ScAu8Zn2 (space group C2/m) by r²SCAN (remark: metallic, and in good metals electrons carry most of the heat) -> bulk over shear modulus 4.34, longitudinal sound speed 3.37 km/s, transverse sound speed 1.41 km/s, mean sound speed 1.60 km/s, Debye temperature 185 K, minimum lattice thermal conductivity 0.52 W/(m K)